[r²SCAN+rVV10] Al6GeTcSi16O42(O2)3 (P1, no. 1): density ρ = 2.98 g/cm^3, E_compound − E_competing phases = 103 meV/atom, crystal binding energy relative to isolated atoms = 6.24 eV atom⁻¹
[DFT (r2SCAN)] Tl31Cu(P2O7)8 (P3): magnetic moment = 0.00 μ_B/atom